First-principles data

We ran HSE12+SOC on La2PdIrGa4 (Amm2) and found that its near-Fermi-level density of states (DOS, window half-width ≈ 0.2 eV) is 0.403 states/eV per atom.
When Ca3Zn2Ga (P4/mmm) ((100)-plane biaxial strain: -1%) is calculated with DFT (LDA), the near-Fermi-level density of states (DOS, window half-width ≈ 0.2 eV) is 0.543 states/eV per atom.
We ran DFT-r2SCAN on Ca2La4CoNi3 (Cm) ((001)-plane biaxial strain: -2%) and found that its near-Fermi-level density of states (DOS, window half-width ≈ 0.2 eV) is 0.799 states/eV per atom, its strain energy E_s is 5.633 meV atom⁻¹ and its direction-averaged in-plane stress σ_ip (positive for tension) is -1.580 GPa.
We ran MS1 on CdCo3O4 (P-4m2) (remark: not the ground state) and found that its near-Fermi-level density of states (DOS, window half-width ≈ 0.2 eV) is 0.081 states/eV per atom, its spin polarization near the Fermi level is 89.65 % and its maximum spin magnetic moment on a single atom is 2.659 μ_B.
We ran DFT (LDA) on Co3PtN (Pm-3m) ((001)-plane biaxial strain: -1%) and found that its near-Fermi-level density of states (DOS, window half-width ≈ 0.2 eV) is 1.056 states/eV per atom, its spin polarization near the Fermi level is -66.70 % and its maximum spin magnetic moment on a single atom is 1.478 μ_B.
When IrRh4Al5 (P4/m) is calculated with DFT (LDA), the near-Fermi-level density of states (DOS, window half-width ≈ 0.2 eV) is 0.303 states/eV per atom.
When Ni3Co2Cu (P-3m1) is calculated with PBEsol+SOC, the near-Fermi-level density of states (DOS, window half-width ≈ 0.2 eV) is 1.716 states/eV per atom, the maximum spin magnetic moment on a single atom is 1.754 μ_B and the magnitude of the largest atomic orbital magnetic moment is 0.113 μ_B.
When ReTe2 (P6_3/mmc) is calculated with optB88-vdW, the near-Fermi-level density of states (DOS, window half-width ≈ 0.2 eV) is 0.737 states/eV per atom, the VRH shear modulus G is 12.89 GPa, the Young's modulus (Voigt–Reuss–Hill average) is 34.96 GPa, the C11 is 96.70 GPa, the C12 is 78.93 GPa and the C13 is 11.19 GPa.
We ran DFT-HSE06 on RuPt (P4/mmm) and found that its near-Fermi-level density of states (DOS, window half-width ≈ 0.2 eV) is 1.054 states/eV per atom and its average electron speed at the Fermi level is 5.836 10⁵ m/s.
When CrB-type YGe (+3.6% [010]/[100] shear strain) is calculated with DFT-HSE06, the near-Fermi-level density of states (DOS, window half-width ≈ 0.2 eV) is 0.398 states/eV per atom, the average electron speed at the Fermi level is 5.676 10⁵ m/s, the strain energy E_s is 4.809 meV atom⁻¹ and the σ_shear is 1.901 GPa.
When ScPd5Sb (P4/mmm) is calculated with r2SCAN+D3(BJ), the near-Fermi-level density of states (DOS, window half-width ≈ 0.2 eV) is 0.205 states/eV per atom.
When HfRhAu2 (P4/mmm) is calculated with DFT-HSE06, the near-Fermi-level density of states (DOS, window half-width ≈ 0.2 eV) is 0.574 states/eV per atom, the average electron speed at the Fermi level is 3.820 10⁵ m/s, the VRH shear modulus G is 50.61 GPa, the Young's modulus (Voigt–Reuss–Hill average) is 139.4 GPa, the C11 is 257.5 GPa and the C12 is 141.8 GPa.
We ran DFT-PBEsol on NiAl (Pmmn) (in the unit cell of NiSi) and found that its near-Fermi-level density of states (DOS, window half-width ≈ 0.2 eV) is 0.554 states/eV per atom and its average electron speed at the Fermi level is 4.791 10⁵ m/s.
When CdBi3N (Pm-3m) is calculated with optB88-vdW, the near-Fermi-level density of states (DOS, window half-width ≈ 0.2 eV) is 0.597 states/eV per atom.
When ScRh3B2 (P6/mmm) is calculated with WC, the near-Fermi-level density of states (DOS, window half-width ≈ 0.2 eV) is 0.461 states/eV per atom.
When V4NiPd (Cmmm) (+3% biaxial strain in the (001) plane) is calculated with DFT-HSE06, the near-Fermi-level density of states (DOS, window half-width ≈ 0.2 eV) is 0.710 states/eV per atom, the strain energy E_s is 16.67 meV atom⁻¹ and the direction-averaged in-plane stress σ_ip (positive for tension) is 6.569 GPa.
When NiGe (P63/mmc) is calculated with DFT-PBEsol, the near-Fermi-level density of states (DOS, window half-width ≈ 0.2 eV) is 0.477 states/eV per atom and the average electron speed at the Fermi level is 6.884 10⁵ m/s.
When WCo2 (Fd-3m) is calculated with PBEsol+SOC, the near-Fermi-level density of states (DOS, window half-width ≈ 0.2 eV) is 1.737 states/eV per atom, the maximum spin magnetic moment on a single atom is 0.414 μ_B and the magnitude of the largest atomic orbital magnetic moment is 0.039 μ_B.
When TaCuGeSi (P4/nmm) is calculated with DFT-HSE06, the near-Fermi-level density of states (DOS, window half-width ≈ 0.2 eV) is 0.190 states/eV per atom, the VRH shear modulus G is 95.96 GPa, the Young's modulus (Voigt–Reuss–Hill average) is 241.9 GPa, the C11 is 284.3 GPa, the C12 is 130.8 GPa and the C13 is 109.6 GPa.
When LaCuNiGe2 (I-4m2) is calculated with r2SCAN+rVV10, the near-Fermi-level density of states (DOS, window half-width ≈ 0.2 eV) is 0.429 states/eV per atom.
We ran DFT-HSE06 on CuAl (P6/mmm) (in the unit cell of NiAl) and found that its near-Fermi-level density of states (DOS, window half-width ≈ 0.2 eV) is 0.241 states/eV per atom.
We ran DFT-PBEsol on Ta4CuIrAl4 (Amm2) and found that its near-Fermi-level density of states (DOS, window half-width ≈ 0.2 eV) is 0.502 states/eV per atom, its VRH shear modulus G is 78.76 GPa, its Young's modulus (Voigt–Reuss–Hill average) is 206.3 GPa, its isotropic Poisson ratio (VRH) is 0.309, its isotropic aggregate V_P is 4.938 km s⁻¹ and its polycrystalline shear wave velocity is 2.594 km s⁻¹.
When BaCaMg (I4mm) ((110)-plane biaxial strain: -1%) is calculated with WC (remark: doubtful: it relaxed to a cell whose proportions differ from the given one's by over 8%), the near-Fermi-level density of states (DOS, window half-width ≈ 0.2 eV) is 0.904 states/eV per atom, the average electron speed at the Fermi level is 3.704 10⁵ m/s, the strain energy E_s is 1.315 meV atom⁻¹ and the direction-averaged in-plane stress σ_ip (positive for tension) is -0.503 GPa.
When HfNiSn (P63/mmc) is calculated with r2SCAN-L, the near-Fermi-level density of states (DOS, window half-width ≈ 0.2 eV) is 0.862 states/eV per atom.
We ran r2SCAN+rVV10 on La2CuNi2 (Immm) and found that its near-Fermi-level density of states (DOS, window half-width ≈ 0.2 eV) is 0.762 states/eV per atom.
When Hf2Zr2O (P-3m1) is calculated with r2SCAN+D3(BJ), the near-Fermi-level density of states (DOS, window half-width ≈ 0.2 eV) is 0.680 states/eV per atom.
We ran vdW-DF3-opt1 on TiAuSi2 (P4/mmm) and found that its near-Fermi-level density of states (DOS, window half-width ≈ 0.2 eV) is 0.572 states/eV per atom and its average electron speed at the Fermi level is 3.914 10⁵ m/s.
We ran SG4 on Mg2La3Sn (Cmmm) and found that its near-Fermi-level density of states (DOS, window half-width ≈ 0.2 eV) is 0.937 states/eV per atom.
We ran PBEsol+D3 on AgZnGaAl2 (I4mm) and found that its near-Fermi-level density of states (DOS, window half-width ≈ 0.2 eV) is 0.264 states/eV per atom.
When ScPt2Ga4 (R-3m) is calculated with vdW-DF3-opt2, the near-Fermi-level density of states (DOS, window half-width ≈ 0.2 eV) is 0.246 states/eV per atom.
When CdTlF6 (R-3) is calculated with DFT-HSE06, the near-Fermi-level density of states (DOS, window half-width ≈ 0.2 eV) is 0.342 states/eV per atom.
We ran HISS on V5Al (Cmmm) (at 5 GPa) and found that its near-Fermi-level density of states (DOS, window half-width ≈ 0.2 eV) is 0.507 states/eV per atom.